First-principles data

AuAl2 (purple plague) [Fm-3m, No. 225], B trapped at a vacancy of Au, 8-fold Al-coordinated B, relative to the defect-free host, chemical potentials of α-rhombohedral B and pure Au
functional: RPBE on rescaled r2SCAN geometries
remark: not checked against measurements
E_sol (no ZPE): 2.08 eV

amorphous ZrSiO4, one Ar atom, at one cell's lowest site, centred 2.78 Å from the nearest atom of the undisturbed glass, closest contact Ar to O 2.94 Å
functional: r2SCAN+rVV10
remark: not checked against measurements; a learned potential made the glass
ΔE_sol (free gas → dissolved state, negative if exothermic): -0.12 eV
zero-point energy correction to the solution energy: 0.02 eV

Ru1 Ti1 [Pm-3m, No. 221], zirconium dopant on a ruthenium site (Zr_Ru)
functional: RPBE on r2SCAN geometries
remark: not checked against measurements; may not be converged with the cell's size
dissolution energy of Zr with elemental bulk Zr and Ru as reference states: 2.69 eV

HfC [Fm-3m], Cr on Hf's site
functional: optB86b-vdW on r2SCAN geometries
remark: not checked against measurements
dissolution energy of Cr with elemental bulk Cr and Hf as reference states: 3.47 eV

interstitially incorporated Mo in amorphous CaMgSi2O6, charge state +3, EF at midgap, averaged over the lowest-energy site of each cell
functional: r2SCAN meta-GGA
remark: not checked against measurements; a learned potential made the glass
insertion energy relative to bulk Mo: 1.27 eV
solution energy relative to an isolated Mo atom: -4.35 eV

Al1 Sc1 [Pm-3m, No. 221], lanthanum dopant on a scandium site (La_Sc), rich limits from the elemental reference phases or the onset of spontaneous vacancy formation, neglecting secondary compound phases
functional: RPBE on r2SCAN geometries
remark: not checked against measurements; may not be converged with the cell's size
defect formation energy of dissolved La, Sc-rich chemical potentials, bulk La reference: 0.77 eV
defect formation energy of dissolved La, Al-rich chemical potentials, bulk La reference: -0.10 eV

TaSi2 (tantalum disilicide) [P6222, No. 180], niobium dopant on a silicon site (Nb_Si)
functional: RPBE on r2SCAN geometries
remark: not checked against measurements
dissolution energy of Nb with elemental bulk Nb and Si as reference states: 1.92 eV

an extra Y atom in amorphous In2O3, charge +3, Fermi level at mid-gap, mean over cells' lowest sites
functional: r2SCAN meta-GGA
remark: not checked against measurements; a learned potential made the glass
insertion energy relative to bulk Y: -8.61 eV
solution energy relative to an isolated Y atom: -12.72 eV